Computed values

1. 3C-SiC (space group F-43m), Cl on C's site, charge +3, no free-carrier scattering: PBEsol (partly with r²SCAN force constants) + T-matrix and Boltzmann transport (remark: the same calculation in r2SCAN missed its lab check on dopants that give free carriers; the defect's scattering is probably a little low; may not be converged in the phonon mesh; from a small supercell, whose images affect the defect strongly) defect concentration giving Δκ_L/κ_L,0 = −10% at 300 K 4.8e+18 cm^-3, defect concentration giving Δκ_L/κ_L,0 = −50% at 300 K 9.2e+19 cm^-3